First-principles data

1. Ga3AlP4 in P-43m, Zr on Ga's site, an ordered alloy: HSE (remark: less sure for a partly filled d or f shell; a charge may not be stable; this method missed its lab check) acceptor level (0/-) above Ev 2.21 eV, acceptor level (0/-) below Ec 0.08 eV
2. HfZrO4 in P-1, Re on Hf's site, an ordered alloy: DD-RSH-CAM (remark: spin-orbit coupling matters here, and is left out; less sure for a partly filled d or f shell) acceptor level (0/-) above Ev 5.35 eV, acceptor level (0/-) below Ec 1.17 eV, transition level (-/3-) above Ev 5.88 eV, transition level (-/3-) below Ec 0.65 eV